According to revTPSS, indium orthophosphate (InPO4) (No. 82) (remark: doubtful: it includes the strain energy of another functional's geometry) has a formation energy of -1.90 eV/atom. According to GGA-PBEsol, TiSi4C5 (No. 160) has a calculated smallest direct gap of 1.528 eV. According to HSE06, Ag2CoSnS4 (I-42m) (-0.8% biaxial strain in the (100) plane) has a highest zone-centre vibration of the computed cell of 358.6 cm⁻¹, a largest spin moment on one atom of 2.588 μB, an energy relative to the unstrained cell of 0.488 meV/atom and a mean in-plane stress, positive in tension of -0.417 GPa. At the r²SCAN+D4 level, ordered Mg0.4Hg0.2Zn0.4Te (No. 160) (+6.75% shear strain between [0001] and [11-20]) shows a calculated band gap of 1.05 eV.